monoclinic HfO2, pair made of a tin atom occupying a hafnium lattice site and nitrogen at an interstitial site, charge +2, spin 1/2, about C1 symmetry, nucleus: Sn with 6 O at 2.03 to 2.29 Å, part of the defect, 3.3 Å from the atom with the most spin | hybrid DFT (HSE06) | Voronoi atomic spin population ρ 0.004 electrons | local s-channel spin population (PAW-sphere projection) 0.001 electrons | atomic p spin population ρp (PAW sphere) 0.001 electrons | integrated d spin density inside the atomic PAW sphere 0.002 electrons | Nf↑ − Nf↓ in the atom's PAW sphere 0.001 electrons
alpha-quartz GeO2, pair made of an aluminum atom occupying a germanium lattice site and a hafnium atom occupying a germanium lattice site, charge 0, spin 1/2, about C1 symmetry, nucleus: Ge with 4 O at 1.73 to 1.75 Å, 3.62 Å from the atom with the most spin | r²SCAN on HSE06 geometries (remark: HSE06, which gave the structure, may spread the hole too far) | Voronoi atomic spin population ρ -0.003 electrons
4H-CSi (No. 186), pair made of a magnesium atom occupying a silicon lattice site and a scandium atom occupying a silicon lattice site, 4H polytype, charge 0, spin 3/2, on the hexagonal site of Si and the quasi-cubic site of Si, about Cs symmetry, nucleus: Si with 4 C at 1.82 to 1.89 Å, 1.82 Å from the atom with the most spin, mean of 2 alike | DD-PBE0 on HSE06 geometries (remark: the ground state is unsure) | Voronoi atomic spin population ρ 0.007 electrons
wurtzite AlN (No. 186), pair made of a carbon atom occupying a nitrogen lattice site and a magnesium atom occupying an aluminum lattice site, charge 0, spin 1, about Cs symmetry, nucleus: C with 3 Al at 1.95 to 2.03 Å and 1 Mg at 2.24 Å, part of the defect and with the most spin | r²SCAN on HSE06 geometries (remark: the ground state is unsure) | Voronoi atomic spin population ρ 1.266 electrons